{"formula": "ThIrIn₅", "sg": "No. 123", "xc": "r2SCAN", "Ir quadrupolar coupling constant C_Q (absolute value) [MHz]": 28.2, "highest Ir NQR frequency [MHz]": 14.1}
{"formula": "Li2BiIrO6", "sg": "R3", "xc": "r2SCAN", "Ir quadrupolar coupling constant C_Q (absolute value) [MHz]": 54.1, "highest Ir NQR frequency [MHz]": 27.0}
{"formula": "LaMg₂PtAu", "sg": "No. 107", "xc": "r2SCAN", "Au quadrupolar coupling constant C_Q (absolute value) [MHz]": 320, "highest Au NQR frequency [MHz]": 160}
{"formula": "BaLa₂", "sg": "No. 139", "xc": "r2SCAN", "La quadrupolar coupling constant C_Q (absolute value) [MHz]": 11.5, "highest La NQR frequency [MHz]": 2.34}